Simulation summary

| crystal | symmetry | case | functional | remark | result |
|---|---|---|---|---|---|
| cristobalite-like GeSe2 | I-42d | Bi-on-Se substitution | r2SCAN+rVV10 with HSE06 band edges | such peaks were too low in GaN; this method missed its lab check on levels | PL peak position for radiative hole capture by the -1 charge state 1.14 eV |
| Pb2ZrTiO6 | R3m | Ni-on-Zr substitution | r2SCAN with HSE06 band edges | such peaks were too low in GaN; this method missed its lab check on levels | emission peak energy for radiative electron capture in charge state 0 1.65 eV |
| 2H-MoTe2 | P63/mmc | vanadium (V, which isn't a vacancy) on Mo's site | r2SCAN+rVV10 with HSE06 band edges | such peaks were too low in GaN; this method missed its lab check on levels | emission peak energy for radiative electron capture in charge state 0 0.79 eV |
| ordered Mg0.5Zn0.5Se | P-4m2 | Mn-on-Mg substitution, ordered alloy | r2SCAN+rVV10 with HSE06 band edges | such peaks were too low in GaN; this method missed its lab check on levels | emission peak energy for radiative electron capture in charge state +1 2.33 eV |
| ordered AlSb0.5As0.5 | P-4m2 | H-on-Sb substitution, ordered alloy | r2SCAN+rVV10 with HSE06 band edges | such peaks were too low in GaN | emission peak energy for radiative electron capture in charge state +2 0.44 eV |
| ordered Mg0.5Zn0.5O | Pmc21 | Co in an interstitial position, ordered alloy | r2SCAN with HSE06 band edges | a lower state may be missing; an unsure finite-size correction; such peaks were too low in GaN | PL peak position for radiative hole capture by the +1 charge state 0.96 eV |
| zinc-blende AlP | - | Nb-on-Al substitution | r2SCAN with HSE06 band edges | such peaks were too low in GaN | emission peak energy for radiative electron capture in charge state +1 1.01 eV |
| 3R-MoS2 | R3m | Ca on Mo's site | r2SCAN+rVV10 with HSE06 band edges | such peaks were too low in GaN | PL peak position for radiative hole capture by the -2 charge state 0.70 eV |
| zinc-blende ZnS | F-43m | B in an interstitial position | r2SCAN with HSE06 band edges | a lower state may be missing; an unsure finite-size correction; such peaks were too low in GaN | emission peak energy for radiative electron capture in charge state +3 1.31 eV |
| AlN | - | B-on-Al substitution | r2SCAN with HSE06 band edges + a polaron self-interaction correction | such peaks were too low in GaN | emission peak energy for radiative electron capture in charge state +1 3.39 eV |
| ordered ZnSe0.25S0.75 | P-43m | Bi-on-Se substitution, ordered alloy | r2SCAN with HSE06 band edges | such peaks were too low in GaN; this method missed its lab check on levels | PL peak position for radiative hole capture by the -1 charge state 1.23 eV |
| YAl3N4 | Cm | Mn-on-Al substitution, ordered compound, not a random alloy, Wyckoff site 2a, 4 × N at d_avg = 1.95 Å | r2SCAN with HSE06 band edges | such peaks were too low in GaN; this method missed its lab check on levels | PL peak position for radiative hole capture by the -1 charge state 1.40 eV |